DFT results

r2SCAN+D3(BJ)+SOC gives YTaS$_4$ (space group P2/m) (remark: doubtful) an electron band mass of 0.43 m_0. GAM gives AuInGeSe4 (space group I-4) an electron band mass of 0.10 m_0. r2SCAN+D3(BJ) predicts that C$_4$H$_9$PO$_4$Te (space group Pc) (remark: doubtful) has an electron band mass of 2.37 m_0. HSE06 hybrid DFT predicts that LaAlP$_2$O$_6$ (space group R$\bar{3}$m) (at 15 GPa) has an electron band mass of 0.57 m_0. HSE06+D3(BJ) gives Sr$_3$Sb$_2$O$_4$Te$_2$ (space group R$\bar{3}$m) an electron band mass of 0.45 m_0. HSE06+D3(BJ) predicts that C4H12Ge (space group Pnma) (on the lattice of C4H12Si) has an electron band mass of 0.55 m_0. r2SCAN+D3(BJ) gives C$_2$H$_8$N$_2$ (space group P2$_1$/c) an electron band mass of 0.62 m_0. r2SCAN meta-GGA gives Cs$_2$InCl$_5$ (space group P4/mmm) (+0.5% [100] uniaxial strain) an electron band mass of 0.66 m_0.